We ran DFT (r2SCAN) on a (11$\bar{2}$)-oriented W$_4$MoO$_{12}$ surface (No. 12) and found that its surface energy σ is 0.9 J m-2.

We ran DFT (r2SCAN) on a (110)-oriented Sc$_2$CoZn surface (No. 123) and found that its surface energy σ is 1.6 J m-2.

When a (170)-oriented MnCoB$_3$ surface (No. 63) is calculated with DFT (r2SCAN), the surface energy σ is 2.1 J m-2.

When the NdNi₂Bi₂ (102) surface (P4/nmm) (without spin polarization) is calculated with DFT (r2SCAN), the surface energy σ is 0.9 J m-2.

When the (0001) surface of Ca2Ni7 (R-3m) is calculated with DFT (r2SCAN), the surface energy σ is 1.2 J m-2.

When the (100) surface of Ti10OsSb5 (I422) is calculated with DFT (r2SCAN), the surface energy σ is 1.5 J m-2.

When a (101)-oriented WSi surface (No. 129) is calculated with DFT (r2SCAN), the surface energy σ is 2.7 J m-2.

When a (110)-oriented Rb$_2$HgSnSe$_4$ surface (No. 121) is calculated with DFT (r2SCAN), the surface energy σ is 0.2 J m-2.